Computed values

compound & case & functional & remark & energy relative to the polar form [meV per 5-atom cell] \\
\hline
an α-In2Se3-type monolayer of Ga2S3 & at +4% biaxial strain, in a form that is polar, but stacked as AbBaC, on the polar form's lattice & LDA & not checked against measurements & 3.99 \\
In$_2$S$_3$ monolayer in the α-In$_2$Se$_3$ structural family & at -1% biaxial strain, in a form with sixfold metals and the middle anion centred (AbCaB), on the polar form's lattice & r2SCAN+rVV10 & not checked against measurements & -23.84 \\